First-principles data

Formula	Symmetry	Case	Functional	Remark	Result
SbAl$_3$P$_3$As	Pmm2	-	GFN1-xTB (tight binding)	-	mean atomic volume 22.6 Å³/atom
Pd$_2$AuAg	C2/m	at 5 GPa	PBE	-	density of states at the Fermi level 0.553 states/eV per atom; Fermi velocity averaged over the Fermi surface 5.460 10⁵ m/s
HfPtS$_4$	P2/m	+1.6% biaxial strain in the (001) plane, other dimensions held	GLLB-SC	doubtful: the k-points may have missed a band edge, or a crossing of bands	m$_e$* 0.46 m0
CaNdV$_2$O$_5$	P4/mmm	on the lattice of BaNdV2O5	PBEsol	doubtful: the cells may be in different spin or electronic states, so their differences needn't come from the stated change	net spin moment 0.36 Bohr magnetons per atom
ZrAgZnC$_2$	I$\bar{4}$m2	at 6 GPa	MACE-MPA-0 (machine-learned potential)	without LO-TO splitting	highest Γ-point phonon frequency 561 1/cm
In$_2$Ga$_3$Al$_3$N$_8$	Pm	-	LDA	-	hole effective mass (harmonic mean over directions) 0.546 m0
Ga$_4$Sb$_3$As	Cm	+1% biaxial strain in the (001) plane	MACE-MPA-0 (machine-learned potential)	-	mean atomic volume 28.6 Å³/atom
SnSiS$_2$Se$_2$	-	2D sheet, +6% biaxial strain in its plane	PBEsol	doubtful	hole effective mass (harmonic mean over directions) 0.489 m0